formula & space group & case & theory & remark & result \\
\hline
monoclinic Ga2Zn3Ag2 & C2/m & (100) surface, 8.6 Å film & r2SCAN & - & average nearest-neighbor distance ⟨d_NN⟩ 2.681 Å; film thickness t from the outermost nuclear positions 7.316 Å; minimum nearest-neighbour distance 2.555 Å \\
orthorhombic CaBa2S3 & Immm & (100) surface, 4.3 Å film & r2SCAN & - & IP 4.2 eV \\
rhombohedral Pb2HgSr4 & R-3m & (11-20) surface, 8.5 Å film & HSE06 & - & conduction band minimum below the vacuum level 2.9 eV \\
tetragonal BiInPt5 & P4/mmm & V_Pt⁰ (10-fold site), 28-atom cell & PBEsol & - & electronic density of states near the Fermi level (within about 0.4 eV) 0.416 states/eV per atom \\
rhombohedral AlCu3Ag4 & R3m & Pd_Ag (site 1 of 4), 1 in 16 & r2SCAN & - & lattice parameter along the a axis 2.800 Å; c-axis length 52.60 Å; average distance from the dopant site to its 12 nearest neighbors 2.789 Å; relative change in mean atomic volume -0.594 % \\
triclinic ZnAs2F12 & P-1 & - & SCAN+rVV10 & doubtful: it includes the strain energy of another functional's geometry & heat of formation -2.3 eV per atom \\
cubic WTa & Fd-3m & (110) surface, 4.5 Å film & HSE06 & doubtful & workfunction 4.7 eV \\
orthorhombic Ta3HfSi2 & Fmm2 & - & PBEsol & without LO-TO splitting & highest phonon wavenumber at q = 0 (without LO–TO splitting) 419 cm-1 \\